DFT results

[HISS] Sr4PN3 in #8 (remark: doubtful: it relaxed to a cell whose proportions differ from the given one's by over 8%): mixing energy relative to SrN and SrP in the C2/m structure = 2.623 meV atom⁻¹